1. In2Al2AsSb3 (Pm), neutral aluminum vacancy defect (site 1 of 4), vs. pure elements, 32 atoms/cell: PBEsol (remark: doubtful: it includes the strain energy of another functional's geometry) formation energy 1.82 eV
2. BiSbS3, neutral antimony-on-sulfur antisite (next to 1 Bi and 2 Sb) in a sheet, 20 atoms/cell: PBE+D3 net spin moment of the cell 1 μB, largest spin moment on one atom 0.125 μB